Task: estimate the r2SCAN+D4 result for NH4Cl [P-43m].
Answer: formation energy per atom -0.69 eV atom⁻¹
In the lab, NH4Cl (sal ammoniac, Pm-3m) shows a formation enthalpy of -75.15 kcal/mol.

Task: estimate the DFT-r2SCAN result for Be2ZrF8 [P-42m].
Answer: formation energy per atom -3.67 eV atom⁻¹

Q: What does r2SCAN+rVV10 give for orthorhombic Br1 F1 Sn1 [Pnma]?
A: The formation energy per atom is -1.66 eV atom⁻¹.

Task: estimate the r2SCAN+U result for rhombohedral Fe1 La2 O6 Rh1 [R3̄].
Answer: formation energy per atom -2.66 eV atom⁻¹

Q: What does r2SCAN+rVV10 give for alpha-Hg3S2Cl2 [I213]?
A: The formation energy per atom is -0.56 eV atom⁻¹.

Task: estimate the DFT-r2SCAN result for trigonal Li3 P2 Sc1 [P3̄m1].
Answer: formation energy per atom -1.06 eV atom⁻¹

Task: estimate the optB86b-vdW result for monoclinic Cl1 N1 O2 [P2₁].
Answer: formation energy per atom -0.28 eV atom⁻¹

Task: estimate the DFT-r2SCAN result for orthorhombic Nb1 Ta2 [Cmme].
Answer: formation energy per atom 0.00 eV atom⁻¹

Task: estimate the optB86b-vdW result for SnSiP [P-3m1].
Answer: formation energy per atom -0.04 eV atom⁻¹

Task: estimate the HSE06+D3 result for rhombohedral Be2 Li2 Se3 [R3̄m].
Answer: formation energy per atom -0.96 eV atom⁻¹

Q: What does DFT-r2SCAN give for tetragonal H4 Pt1 Th2 [I4/mcm]?
A: The formation energy per atom is -0.69 eV atom⁻¹.

Task: estimate the DFT-PBEsol result for RbAlSiS4 [I222].
Answer: formation energy per atom -1.09 eV atom⁻¹